Computed values

* triclinic La2Co2B3C in P1: DFT (PBEsol) E_f -0.24 eV/atom
* tetragonal ZrWO4 in I4_1/amd: MS0 (remark: doubtful: it includes the strain energy of another functional's geometry) E_f -2.45 eV/atom
* tetragonal Sc2Zn in I4/mmm: DFT (PBEsol) E_f -0.22 eV/atom
* tetragonal V7WMo4Pd4 in I4mm: HSE06 hybrid DFT E_f -0.23 eV/atom
* trigonal Mg6Sn2O in P-3m1: SevenNet-l3i5 (machine-learned potential) E_f -0.65 eV/atom
* orthorhombic Cu2SiS2Se in Imm2: mBEEF (remark: doubtful: it includes the strain energy of another functional's geometry) E_f -0.43 eV/atom
* monoclinic FePtAu4 in C2/m: DFT (PBEsol) E_f 0.07 eV/atom
* hexagonal Sc3NiAl5 in P-62m: HSE06 hybrid DFT (remark: doubtful: it includes the strain energy of another functional's geometry) E_f -0.63 eV/atom
* orthorhombic MgCuSiO4 in Imma: r2SCAN meta-GGA E_f -2.26 eV/atom
* monoclinic Ru4Ag2CuNi5 in Cm: r2SCAN meta-GGA (remark: doubtful: it includes the strain energy of another functional's geometry) E_f 0.39 eV/atom
* orthorhombic Al8SiCN4S2 in Amm2: DFT (PBEsol) E_f -0.73 eV/atom
* tetragonal Pr2BiO2 in I4/mmm: SevenNet-0 (machine-learned potential) E_f -2.57 eV/atom
* monoclinic Hf5ZrCO2 in Cm: r2SCAN meta-GGA E_f -1.48 eV/atom
* rhombohedral AgIn12Bi6 in R-3: SevenNet-0 (machine-learned potential) (remark: doubtful: it relaxed to a cell whose proportions differ from the given one's by over 8%) E_f 0.02 eV/atom
* rhombohedral V2RhC in R3m: r2SCAN meta-GGA E_f -0.56 eV/atom
* Cu4Zn2TiGeS8 in Pm: r2SCAN meta-GGA E_f -0.74 eV/atom